First-principles data

compound & case & method & remark & ⁷¹Ga QCC (C_Q) [MHz] & asymmetry ηQ of the quadrupole coupling tensor \\
\hline
a-InGaZnO₄ (cooling rate 270 K/ps) & Ga atom (bonded to 4 O; to 5 O without the defect; 2.34 Å from the defect) at an O vacancy (charge 0; the missing O was bonded to 1 In, 2 Ga and 1 Zn; nearest metals In at 1.2 Å, Ga at 1.7 Å, Ga at 2.3 Å, Zn at 2.6 Å and In at 3.6 Å) & r2SCAN & such values missed their lab check; a learned potential made the glass & 22.1 & 0.86 \\